Crystal  Symmetry  System  Theory  Lowest optical phonon at the zone centre (negative if imaginary) [cm⁻¹]
Al2PSb  Pmc2_1, no. 26  uniaxial strain ε = -1.2% along [001]  DFT-PBEsol  48.91
Zr4FeNi  P4/mmm, no. 123  -  DFT (r2SCAN)  46.06
La2PdCuGe2  P-6m2, no. 187  uniaxial strain ε = +0.8% along [1-100]  hybrid DFT (HSE06)  35.48
VO  P4/nmm  +1.5% shear strain between [100] and [001]  hybrid DFT (HSE06)  120.9